{"formula": "PdZrSb2", "sg": "P4/nmm", "case": "(100) surface, 4.2 Å film", "xc": "r²SCAN", "electron work function [eV]": 4.17}
{"formula": "CuHf4Ir3", "sg": "Pmm2", "case": "Zn on the Cu site, site fraction 1/4", "xc": "r²SCAN", "substitution energy E_sub [eV]": -0.03}
{"formula": "Ru2NiAl3", "sg": "P4/mmm", "case": "(110) surface, 6.3 Å film", "xc": "r²SCAN", "electron work function [eV]": 4.82}
{"formula": "C2P2TiV3", "sg": "P3m1", "case": "(11-20) surface plane, d_slab = 4.6 Å", "xc": "PET-MAD-S 1.6 (machine-learned potential)", "specific surface energy [J/m2]": 2.61}
{"formula": "diiron boride", "sg": "I4/mcm", "case": "Pt on the Fe site, site fraction 1/16", "xc": "PBEsol+DMFT", "largest local d moment surviving at long times in the paramagnet [μB]": 1.069, "largest instantaneous d-shell moment m_inst [μB]": 2.012}
{"formula": "Al2C2Nb3Zr", "sg": "P3m1", "xc": "r²SCAN", "atomic volume [Å^3/atom]": 15.2}
{"formula": "C4NbV5", "sg": "P4/m", "xc": "RPA@r2SCAN", "formation energy referenced to the P4/mbm phases of Nb3C2 and V3C2 [meV per atom]": 93.73}
{"formula": "beryllium selenide", "case": "As on the Se site in a sheet, x_As = 3.12%", "xc": "TASK", "remark": "doubtful", "electron work function [eV]": 5.82}
{"formula": "Mo2NiRu3", "sg": "P-6m2", "case": "(11-20) surface plane, d_slab = 8.2 Å", "xc": "r²SCAN", "total magnetic moment per atom [μ_B/atom]": 0.18}
{"formula": "CoCu7", "sg": "P21/m", "xc": "r²SCAN", "remark": "doubtful", "wavenumber of the lowest-lying optical phonon at the Brillouin zone centre (negative if imaginary) [cm^-1]": 42.98}
{"formula": "Ca2IN2", "sg": "C2/c", "case": "(010) surface plane, d_slab = 6.1 Å", "xc": "PET-OMat-S (machine-learned potential)", "specific surface energy [J/m2]": 0.45}
{"formula": "Al3AsGa3Sb5", "sg": "P3m1", "case": "Cd on the Ga site (site 2 of 3), site fraction 1/12", "xc": "r²SCAN", "remark": "doubtful: the moment doesn't fit the electron count, so bands are partly filled on this k-mesh", "calculated widest band gap in the vicinity of the Fermi level [eV]": 0.324, "calculated gap between the highest occupied and lowest unoccupied levels [eV]": 0.000}
{"formula": "V3Mo5N8", "sg": "P-3m1", "case": "B substituting for N (next to 3 Mo and 3 V), 1 in 16", "xc": "OFR2", "remark": "doubtful: it includes the strain energy of another functional's geometry", "substitution energy E_sub [eV]": 1.71}
{"formula": "HfNb3WC5", "sg": "R3m", "case": "neutral Hf-on-Nb antisite (site 1 of 3), 40-atom cell, from the pure elements", "xc": "r2SCAN+SOC", "defect formation energy [eV]": -1.21}
{"formula": "Ta2MoN3", "sg": "P-62m", "case": "(10-10) surface, 13.4 Å film", "xc": "r²SCAN", "specific surface energy [J/m2]": 2.88}
{"formula": "Cu4Pd", "sg": "C2/m", "xc": "MEAM (force field)", "bulk modulus K [GPa]": 156}
{"formula": "BaIO6Tl", "sg": "P312", "case": "neutral Cu interstitial, pure-element reservoirs, 27-atom supercell", "xc": "r2SCAN+D3(BJ)-ATM", "remark": "doubtful: a label or description may not fit the structure that was computed", "defect formation energy [eV]": 0.47}
{"formula": "GeHfTe", "sg": "P4/nmm", "experiment": "a = 3.87, c = 8.5 Å (tetragonal), density = 9.88 g/cm³ (tetragonal, X-ray density)", "xc": "PBEsol", "a [angstrom]": 3.838, "c [angstrom]": 8.443, "density ρ [g/cm^3]": 10.11, "⟨dNN⟩ [angstrom]": 2.828, "minimum nearest-neighbour distance [angstrom]": 2.714}
{"formula": "AlAu2Sc", "sg": "Fm-3m", "case": "Cd on the Al site, site fraction 1/8", "xc": "HSE06", "remark": "doubtful: it includes the strain energy of another functional's geometry", "substitution energy E_sub [eV]": 0.39}
{"formula": "AsBi6PSc8", "sg": "Immm", "xc": "r²SCAN", "density ρ [g/cm^3]": 7.081, "⟨dNN⟩ [angstrom]": 2.857, "a [angstrom]": 8.241, "b-axis lattice constant [angstrom]": 8.343, "c [angstrom]": 11.73, "mean nearest-neighbour (NN) distance of arsenic for a coordination number of 6 [angstrom]": 2.820}
{"formula": "Lu2O2Se", "sg": "P-3m1", "case": "(11-20) surface, 3.7 Å film", "xc": "TM", "remark": "doubtful: it includes the strain energy of another functional's geometry", "specific surface energy [J/m2]": 1.22}
{"formula": "CoGe2NiSc", "sg": "I-4m2", "case": "(100) surface plane, d_slab = 3.8 Å", "xc": "PBEsol", "N(E) within ~0.2 eV of EF [states/eV per atom]": 0.676, "degree of spin polarisation around EF [%]": 11.48}
{"formula": "Ir2CoZn", "sg": "P4mm", "case": "(110) surface, 3.8 Å film", "xc": "r²SCAN", "calculated band gap [eV]": 0.00}
{"formula": "HfTi2SiC4", "sg": "P3m1", "xc": "HISS", "calculated minimum direct energy gap [eV]": 1.838, "directional harmonic mean hole mass ⟨1/mh*⟩⁻¹ [m_e]": 1.251}